## [Hg(SO4)2(H2O)4]²⁻ dianion in the aqueous phase, octahedral, singlet, ligand bound by 2 sulfuryl O; ligand, in any protonation state: sulfate
ωB97M-V/SMD//B3LYP-D4 with no outer waters results
lowest Wiberg bond order from Hg to the ligand's sulfuryl O: 0.15
highest Wiberg bond order from Hg to the ligand's sulfuryl O: 0.16
smallest Wiberg bond order among the Hg–OH2 bonds: 0.10
WBI_max(Hg–OH₂): 0.12